| compound | case | method | remark | log10 of the net rate per site in s⁻¹, ignoring competing reactions (150 °C) | log10 of the net rate per site in s⁻¹, ignoring competing reactions (250 °C) | log10 of the net rate per site in s⁻¹, ignoring competing reactions (350 °C) |
|---|---|---|---|---|---|---|
| methyl-functionalized amorphous SiO2 (model of SiOCH) with 2.8 Si-CH3/nm² and 1.4 OH/nm² | reaction O-H* + Ru(cymene)(chd) → O-Ru(cymene)(chd·H)* (Ru(cymene)(chd) = (1,3-cyclohexadiene)(p-cymene)ruthenium) at a full inhibitor layer of bis(dimethylamino)dimethylsilane (bound by SiMe2(NMe2)2 + H* → SiC4H12N* + C2H7N; 0.7 per nm²), 1.45 nm² supercell, gas pressure 10 Pa | transition-state theory on rev-vdW-DF2//r2SCAN+rVV10 | not checked against measurements; from a constrained structure, not a true saddle; one patch of a glass that a learned potential made; the product can fall back, so it assumes a further step that takes 1 s; the slab may have a lower form; with estimated vibrations | -17.8 | -15.2 | -14.9 |
| amorphous Si3N4 with 4.3 NH2 and 4.3 NH per nm² | reaction [C2H3O2]* + Ru(dmpd)2 → dmpd* + [C2H3O2]Ru(dmpd) (Ru(dmpd)2 = bis(2,4-dimethylpentadienyl)ruthenium) at a full inhibitor layer of acetic acid (bound by AcOH + NH2* → C2H3O2* + NH3; 4.3 per nm²), less one molecule per cell,, 1.16 nm² cell, gas at 10 Pa | transition-state theory on r2SCAN+rVV10 | not checked against measurements; from a constrained structure, not a true saddle; its edge-sharing tetrahedra may be unusually reactive; one patch of a glass that a learned potential made; the final products' energy is unknown; the slab has a lower form; with estimated vibrations | -46.5 | -38.0 | -32.3 |
| bare Ru(0001) surface | reaction Ta(NMe2)5 → Ta(NMe2)4* + NMe2* (Ta(NMe2)5 = pentakis(dimethylamido)tantalum) at a full inhibitor layer of aniline (bound by aniline → C6H6N* + ½ H2; 1.9 per nm²), less one molecule per cell,, 1.57 nm² supercell, gas pressure 10 Pa | transition-state theory on optB88-vdW//r2SCAN+rVV10 | not checked against measurements; an unconfirmed saddle; the product can fall back, so it assumes a further step that takes 1 s; with estimated vibrations | -4.8 | -7.4 | -9.3 |